Calculated properties

SnGe in R-3m, (0001) surface, 14.4 Å film, hydrogen-capped by GGA-PBEsol (remark: doubtful: the k-points may have missed a band edge, or a crossing of bands) -> E_vac − E_CBM 4.56 eV
1T-tin diselenide, 2D sheet, 1 layer by HSEsol -> E_vac − E_CBM 5.16 eV [experiment: SnSe2 (P-3m1): electron affinity = 5.18 eV (n-type)]
chalcopyrite cadmium germanium arsenide in I-42d, (110) surface, 4.2 Å film by DFT-LDA -> E_vac − E_CBM 4.61 eV
Sb4Se3Te3 in Pm, 2D sheet, 3 layers by r²SCAN (remark: doubtful) -> E_vac − E_CBM 4.97 eV
Pb2SSe in P3m1, (11-20) surface, 6.3 Å film by TPSS -> E_vac − E_CBM 4.01 eV
In5As4Sb in I-4m2, (100) surface, 8.8 Å film by PBE+D3 -> E_vac − E_CBM 3.82 eV
TiSiC2 in R3m, (11-20) surface, 4.8 Å film by HSE03 -> E_vac − E_CBM 3.82 eV
Cd2HgS2Se in Cm, (010) surface, 8.3 Å film by DFT-LDA -> E_vac − E_CBM 4.74 eV